Computed values

| Formula | Symmetry | Case | Theory | Remark | Result |
|---|---|---|---|---|---|
| HfMoSi₂ | Pmm2 | - | SCAN | - | density of states within about 0.2 eV of the Fermi energy 0.414 states/eV per atom; mean carrier speed at the Fermi energy 5.959 10⁵ m/s |
| Au₂Te₂Se | - | isolated sheet | DFT (PBE) | doubtful | density of states within about 0.2 eV of the Fermi energy 0.575 states/eV per atom |